First-principles data

tetragonal Ta4Re5 (space group I4/mmm) by PBE → magnetic moment per atom 0.00 μB per atom
hexagonal W2Co3Ni3 (space group P6_3/mmc) by r2SCAN → magnetic moment per atom 0.00 μB per atom
orthorhombic CsBaICl2 (space group Pnma) by PBE → magnetic moment per atom 0.00 μB per atom
monoclinic MnH2F3(HF2) (space group C2) by r²SCAN+U+rVV10 → magnetic moment per atom 0.00 μB per atom
cubic Ni5Al3 (space group Im-3m) by r2SCAN → magnetic moment per atom 0.00 μB per atom
tetragonal K5AuSn4 (space group I-4) by r2SCAN → magnetic moment per atom 0.00 μB per atom
LiBC2O4F2 (space group Cmcm) by r2SCAN → magnetic moment per atom 0.00 μB per atom
rhombohedral PbThCl6 (space group R-3) by PBE → magnetic moment per atom 0.00 μB per atom
tetragonal KPdH2 (space group P4/mmm) by r2SCAN → magnetic moment per atom 0.00 μB per atom
trigonal barium metatantalate (space group P-31m) by PBE → magnetic moment per atom 0.00 μB per atom
LiRh2Al (space group Fm-3m) by PBEsol → magnetic moment per atom 0.00 μB per atom
cubic EuPd2Sb (space group Fm-3m) by r2SCAN → magnetic moment per atom 0.00 μB per atom